According to r2SCAN+rVV10, a shorted capacitor of polar (Pca21) Hf0.5Zr0.5O2 (111) between Pt(111) electrodes (8 cation planes thick, ordered alloy, fcc Pt strained to fit the film, abrupt single-domain model, polarization counted from cubic fluorite) (remark: not checked against measurements; an electrode reconstructed) has a P<sub>⊥</sub>(mid-film)/P<sub>⊥</sub>(bulk) of 100 %.

According to r2SCAN+rVV10, a short-circuited Ru(0001)/HfO<sub>2</sub>(111)/Ru(0001) capacitor with a polar Pca2_1 film (6 cation planes thick, hcp Ru strained to fit the film, abrupt single-domain model, polarization counted from cubic fluorite, with 1/2 H added for each outermost cation at its top interface, polarized away from the top interface) (remark: not checked against measurements) has a P<sub>⊥</sub>(mid-film)/P<sub>⊥</sub>(bulk) of 103 %.

According to r2SCAN+rVV10, a shorted capacitor of polar (Pca21) ZrO2 (001) between Mo(110) electrodes (8 cation planes thick, bcc Mo strained to fit the film, abrupt single-domain model, polarization counted from cubic fluorite, with 1/2 N added for each outermost cation at its top interface, polarized away from the top interface) (remark: not checked against measurements) has a P<sub>⊥</sub>(mid-film)/P<sub>⊥</sub>(bulk) of 96 %.